Computed values

Task: estimate the PBE result for Tl2ZnI3Cl (P21, no. 4).
Answer: mean shortest distance from I to any other atom 2.643 angstrom and mean shortest distance from Cl to any other atom 2.302 angstrom